DFT results

Crystal	Symmetry	Case	Theory	Remark	Substitution energy E_sub [eV]
ordered Hf0.5Zr0.5O2	I41md, tetragonal	titanium-for-hafnium substitution (Ti_Hf), 1/4 substitution	hybrid DFT (HSE06)	doubtful	1.5
Ba4Sb3	I-43d, cubic	strontium-for-barium substitution (Sr_Ba), 1/16 substitution	DFT (r2SCAN)	-	0.2
Sn3HfO8	Cm, monoclinic	antimony-for-tin substitution (Sb_Sn) (site 1 of 3), 1/9 substitution	r2SCAN+D3(BJ)	-	2.1
L12 Ga3Sc	Pm-3m, cubic	cadmium-for-gallium substitution (Cd_Ga), 1/24 substitution	PET-MAD-S 1.6 (machine-learned potential)	-	0.5
InRh8Ca3	R3m, rhombohedral	palladium-for-rhodium substitution (Pd_Rh) (site 2 of 4), 1/32 substitution	DFT (r2SCAN)	-	-0.4
TiSe3	P21/m, monoclinic	phosphorus-for-selenium substitution (P_Se) (site 3 of 3), 1/24 substitution	r2SCAN+D3(BJ)	-	1.7
Sn2Mg	P-62m, hexagonal	indium-for-magnesium substitution (In_Mg), 1/12 substitution	AM05	doubtful: it includes the strain energy of another functional's geometry	0.1
Sc2S3	Fddd, orthorhombic	indium-for-scandium substitution (In_Sc) (site 2 of 2), 1/16 substitution	rev-vdW-DF2	doubtful: it includes the strain energy of another functional's geometry	4.1
ordered K0.5Na0.5CuTe	P-3m1, trigonal	antimony-for-tellurium substitution (Sb_Te), 1/8 substitution	hybrid DFT (HSE06)	doubtful: it includes the strain energy of another functional's geometry	1.7
Sc3NiAu2	P4/mmm	Cd substituting for Au, 1 in 8	DFT (LDA)	doubtful: it includes the strain energy of another functional's geometry	1.0
Ag3AsS4	Pmn21, orthorhombic	copper-for-arsenic substitution (Cu_As), 1/4 substitution	DFT (r2SCAN)	-	1.9
Ta3B2	P4/mbm, tetragonal	zirconium-for-tantalum substitution (Zr_Ta) (12-fold site), 1/24 substitution	DFT-PBEsol	-	1.0
ordered CdSe0.75Te0.25	Pm, monoclinic	phosphorus-for-selenium substitution (P_Se) (site 3 of 3), 1/12 substitution	MACE-MPA-0 (machine-learned potential)	-	1.2
ordered Hf0.5Ti0.5Al2	F-43m, cubic	lead-for-aluminum substitution (Pb_Al), 1/32 substitution	SCAN+rVV10	doubtful: it includes the strain energy of another functional's geometry	2.0
ordered NbAs0.5P0.5	P1, triclinic	titanium-for-niobium substitution (Ti_Nb) (site 1 of 4), 1/12 substitution	DFT-PBEsol	doubtful	0.0
ordered Fe2CoSn0.5Si0.5	P-4m2, tetragonal	copper-for-iron substitution (Cu_Fe) (13-fold site), 1/16 substitution	MACE-MPA-0 (machine-learned potential)	-	0.3